Formula; Space group; System; Theory; Remark; Result
MnPd2Li intermetallic; Fm-3m, No. 225; lattice fixed to that of MnPd2Sb; DFT (PBEsol); -; "density of states N(E) averaged over approximately EF ± 0.2 eV 0.300 states/eV per atom; DOS spin polarization near EF -10.49 %; largest local magnetic moment (spin contribution) 4.067 Bohr magnetons"
tantalum niobium phosphide TaNbP2; P-6m2, No. 187; -; DFT (LDA); -; "density of states N(E) averaged over approximately EF ± 0.2 eV 0.179 states/eV per atom; average Fermi velocity 3.599 10⁵ m/s"
LiOsGe2O6; Fm-3m, No. 225; -; DFT (PBEsol); -; density of states N(E) averaged over approximately EF ± 0.2 eV 0.282 states/eV per atom
211 MAX phase Zr2AlC; -; -; DFT (PBEsol); -; density of states N(E) averaged over approximately EF ± 0.2 eV 0.339 states/eV per atom
L12 ScAl3; Pm-3m; -; DFT (PBEsol); -; "density of states N(E) averaged over approximately EF ± 0.2 eV 0.314 states/eV per atom; average Fermi velocity 7.425 10⁵ m/s"
tin copper oxide SnCuO2; P4mm, No. 99; -; r²SCAN+rVV10; -; "density of states N(E) averaged over approximately EF ± 0.2 eV 0.381 states/eV per atom; average Fermi velocity 3.756 10⁵ m/s"
CsCuVN2; P-4m2; on the lattice of RbCuVN2; DFT (LDA); -; "density of states N(E) averaged over approximately EF ± 0.2 eV 0.489 states/eV per atom; DOS spin polarization near EF -1.14 %"
BaPbO2S; P4/mmm; -; PBE+D3; doubtful; density of states N(E) averaged over approximately EF ± 0.2 eV 0.300 states/eV per atom